When the reaction CO* → C* + O* on Si-terminated tetragonal WSi2(112) precovered with 9.6 CO per nm² (1.24 nm² cell) is calculated with rev-vdW-DF2 (remark: the layer has a lower arrangement that the search missed; the surface itself rearranges; the search may have missed a lower arrangement of the layer; may include a further rebuilding of the surface; the layer is metastable), the d(C–O) at the transition state for the bond being cleaved is 1.92 Å, the magnitude of the imaginary vibrational wavenumber at the saddle point, slab kept rigid is 234 cm^-1, the net adsorbate charge at the transition state from Bader analysis is -3.06 e and the E_ZPE(TS) − E_ZPE(IS) is -0.04 eV.

When an O atom (bonded to 3 In and 1 Zn at 2.02 to 2.33 Å) in amorphous 3:1:1 indium-gallium-zinc oxide (melt-quench model no. 5, without defects) is calculated with r2SCAN (remark: such values missed their lab check; a learned potential made the glass), the NQCC C_Q for ¹⁷O is 4.86 MHz and the asymmetry parameter η of the electric field gradient tensor is 0.13.

We ran r2SCAN+rVV10 on MoF6 adsorbed on bare β-Si3N4(0001) (coverage 0.67 per nm², intact) (remark: partly dissociated, with a bond stretched by over 18%; the gap nearly closes, so it's sensitive to the cell and method; the surface is metastable, as it has a lower form; at best metastable, as a reacted form is lower in r2SCAN+rVV10) and found that its deformation energy of the substrate is 0.44 eV, its distortion energy of the adsorbate, E_dist,ads is 1.24 eV, its interaction energy of the strained adsorbate and surface in the distortion/interaction analysis is -3.48 eV and its nonlocal dispersion component of E_ads is -0.26 eV.

We ran HSE06 on the Sc_{Hf} defect in ferroelectric orthorhombic HfO2 (charge +1, spin 1, about C1 symmetry, nucleus: O with 3 Hf at 2.06 to 2.16 Å, 2.67 Å from the atom with the most spin) (remark: a lower, rearranged state exists; the electron may be partly the host's own) and found that its ¹⁷O A-tensor eigenvalue of smallest magnitude is 0.79 MHz, its principal component of A(¹⁷O) with the second-largest magnitude is 1.37 MHz, its ¹⁷O A-tensor eigenvalue of largest magnitude is -9.87 MHz and its core-polarization contribution to the ¹⁷O isotropic hyperfine coupling constant is 3.04 MHz.

When a Ga atom (bonded to 4 O at 1.81 to 2.05 Å and 1 Cl at 2.39 Å; bonded to the added Cl; 2.4 Å into the amorphous InGaZnO4 from the interface) at an O vacancy with added Cl (charge +1; 3.3 Å into the amorphous InGaZnO4 from the interface) in a stack of bilayer of a-SiO2 on top of a-InGaZnO4 is calculated with HSE06 ΔSCF (remark: atoms' shifts narrowly missed their lab check; one small model of the interface; includes a wider rearrangement of the stack), the ΔBE(Ga 2p) vs. the interior mean of defect-free amorphous InGaZnO4 is 0.79 eV.

When a SrTiO3–CaTiO3 perovskite superlattice with (001) orientation (alternating 1 and 3 cation planes, zero stress) is calculated with r2SCAN+rVV10 (remark: not checked against measurements), the E_form from 0.25 perovskite-type SrTiO3 and 0.75 perovskite-type CaTiO3 is 40.8 meV per formula unit.

When the Li_{Mg}-N_{O} associate in B1 MgO (charge -1, spin 1/2, about C4v symmetry, nucleus: N with 5 Mg at 2.10 to 2.14 Å and 1 Li at 2.23 Å, part of the defect and with the most spin) is calculated with PBEsol on HSE06 geometries, the isotropic ¹⁴N hfcc is 14.2 MHz, the dipolar hyperfine coupling T of ¹⁴N (A∥ = A_iso + 2T) is 32.8 MHz, the ¹⁴N nuclear quadrupole coupling constant is 6.37 MHz and the integrated spin magnetization in the atom's Voronoi volume is 0.730 electrons.

We ran r2SCAN with HSE06 band edges on the Ir_{B} defect in zincblende BP (space group F-43m) (each chemical potential set to the energy per atom of the pure element) (remark: not checked against measurements) and found that its formation energy ΔEf with the Fermi level at the center of the bandgap is 3.24 eV and its q minimizing the formation energy E_f(q) at EF = Eg/2 above the VBM is 0.00 e.